Calculated properties

| crystal | symmetry | system | theory | remark | result | expt. |
|---|---|---|---|---|---|---|
| hexagonal La5Sb3As | P63/mcm, No. 193 | - | r2SCAN | - | maximum atomic magnetic moment μ_max 0.39 μ_B; magnetization 0.10 T; absolute DOS spin polarization at EF 8 %; ferromagnetic stabilization energy relative to the lowest competing magnetic order 15 meV per magnetic atom | - |
| triclinic Na2Tl3MnO4 | P1, No. 1 | - | r2SCAN | - | computed smallest direct band-gap energy Eg,dir 1.51 eV | - |
| cubic Lu2IrPt | Fm-3m, No. 225 | - | PBE | - | magnetic moment per atom 0.00 μ_B/atom | - |
| monoclinic TlV(SO4)2 | C2/m, No. 12 | - | r²SCAN+U | the magnetic order is undecided | maximum atomic magnetic moment μ_max 1.57 μ_B; magnetization 0.00 T; ferromagnetic stabilization energy relative to the lowest competing magnetic order 0.0 meV per magnetic atom | - |
| cubic KNa2Sb | Fm-3m, No. 225 | - | PBEsol's bands and phonons, by Fröhlich's formula | - | Fröhlich α (greater of the electron and hole values) 1.2 | - |
| tetragonal CsAgCoF6 | P41, No. 76 | - | r2SCAN | - | ΔHf -2.14 eV/atom | - |
| trigonal ferrous fluoride | P-3m1, No. 164 | - | r²SCAN+rVV10 | - | ΔHf -2.26 eV/atom | FeF2 (P42/mnm): formation enthalpy = -711.6 kJ/mol (298 K) |
| AlMo3Se3 | P63/m | - | r2SCAN | - | ΔHf -0.34 eV/atom | - |
| rhombohedral K2LiAlF6 | R-3m | - | diffusion Monte Carlo on cohesion (with LDA's fixed nodes, against r²SCAN) | - | cohesive energy correction ΔE_coh from diffusion quantum Monte Carlo 0.02 eV/atom | - |
| ZrPtBe | P63/mmc | no spin | r2SCAN | - | shear modulus G 45 GPa; elastic modulus (E) 124 GPa | - |
| hexagonal Ra2BaCl6 | P-62m, No. 189 | - | HSE06 | - | computed bandgap 5.89 eV | - |
| rhombohedral CdCr2Te4 | R-3m, No. 166 | - | r²SCAN+rVV10 | - | atomic volume 25.8 Å^3/atom | - |